Simulation summary

formula; symmetry; case; functional; remark; result
AlMo3; #223; off-center Cl_Mo; DFT (PBEsol); not checked against measurements; "formation energy relative to the most stable Cl site in the extreme Mo-rich limit, where a native defect has zero formation energy 1.23 eV; formation energy relative to the most stable Cl site in the extreme Al-rich limit, where a native defect has zero formation energy 0.00 eV; formation energy relative to the most stable Cl site, at the midpoint of the chemical potential range 0.00 eV"
OsSi; #221; Cl in an interstitial position; RPBE; "not checked against measurements; may not be converged with the cell's size"; "formation energy relative to the most stable Cl site in the extreme Os-rich limit, where a native defect has zero formation energy 5.25 eV; formation energy relative to the most stable Cl site in the extreme Si-rich limit, where a native defect has zero formation energy 5.11 eV; formation energy relative to the most stable Cl site, at the midpoint of the chemical potential range 4.31 eV"
Al3Ni5; #65; Al-site Cl, Al(4j), setting with a < b; RPBE; not checked against measurements; "formation energy relative to the most stable Cl site in the extreme Ni-rich limit, where a native defect has zero formation energy 0.01 eV; formation energy relative to the most stable Cl site in the extreme Al-rich limit, where a native defect has zero formation energy 0.35 eV; formation energy relative to the most stable Cl site, at the midpoint of the chemical potential range 0.01 eV"
Si3W5; #140; off-center Cl_W, the 16k W site; DFT (PBEsol); not checked against measurements; "formation energy relative to the most stable Cl site in the extreme W-rich limit, where a native defect has zero formation energy 0.27 eV; formation energy relative to the most stable Cl site in the extreme Si-rich limit, where a native defect has zero formation energy 0.00 eV; formation energy relative to the most stable Cl site, at the midpoint of the chemical potential range 0.00 eV"